Calculated properties

formula & space group & functional & result \\
\hline
CuGaTeSe & I212121 & r2SCAN with spin-orbit coupling & r²SCAN-calculated overall uniaxial share of spin polarisation at the valence band edge 87 %; conduction-band-edge spin splitting calculated with r²SCAN 0.000 meV; CBM k-linear spin-splitting strength (r2SCAN+SOC) 0.13 eV Å; proportion of Rashba-type spin texture at the CB edge calculated with r²SCAN 0.00 %; fraction of the CBM spin texture along a single axis (r2SCAN) 72 %; r2SCAN overall share of conduction-band-edge spins along a single axis 72 % \\
CdSnAsP & I212121 & r2SCAN with spin-orbit coupling & r²SCAN-calculated overall uniaxial share of spin polarisation at the valence band edge 88 %; conduction-band-edge spin splitting calculated with r²SCAN 0.000 meV; CBM k-linear spin-splitting strength (r2SCAN+SOC) 0.05 eV Å; proportion of Rashba-type spin texture at the CB edge calculated with r²SCAN 0.00 %; r2SCAN VBM valley splitting 0.000 meV \\
Mg2CdSe3 & Cmc21 & r2SCAN with spin-orbit coupling & r²SCAN-calculated overall uniaxial share of spin polarisation at the valence band edge 71 %; conduction-band-edge spin splitting calculated with r²SCAN 0.000 meV; CBM k-linear spin-splitting strength (r2SCAN+SOC) 0.02 eV Å; proportion of Rashba-type spin texture at the CB edge calculated with r²SCAN 0.00 %; r2SCAN VBM valley splitting 0.000 meV \\
chalcopyrite copper aluminum telluride & - & r2SCAN with spin-orbit coupling & r²SCAN-calculated overall uniaxial share of spin polarisation at the valence band edge 50 %; conduction-band-edge spin splitting calculated with r²SCAN 0.000 meV; CBM k-linear spin-splitting strength (r2SCAN+SOC) 0.03 eV Å; proportion of Rashba-type spin texture at the CB edge calculated with r²SCAN 0.00 %; r2SCAN VBM valley splitting 0.000 meV \\